DFT results

Calculations on Ti substituting for Sn in AgSnSe2 [R-3m] (14.3% Ti) with DFT-PBE yield a density of states within about 0.4 eV of the Fermi level of 0.308 states/eV per atom. With AM05, we obtain for a Si-on-Al substitution (Si_Al) in C11b Cr2Al [I4/mmm, No. 139] (doped with 11.1% silicon) a density of states within about 0.4 eV of the Fermi level of 0.763 states/eV per atom.